Computed values

Crystal; Case; Method; Remark; lg of the substrate-to-substrate uptake rate ratio, Mo(110) divided by HfO2, T = 250 °C; lg of the substrate-to-substrate uptake rate ratio, Mo(110) divided by HfO2, T = 400 °C
Mo(110) (clean) vs. a-HfO2 (6.7 OH nm⁻²); initial uptake of MoO2Br2 with no inhibitor, precursor gas at 10 Pa; transition-state theory on rev-vdW-DF2//r2SCAN+rVV10 (no better than guessing on published processes); "this method missed its lab check on sticking probabilities; first steps on ideal surfaces, not a film's selectivity; one patch of a glass that a learned potential made; this approach missed its lab check on selectivity; uptake on Mo(110) may be too high"; 0.0; 0.4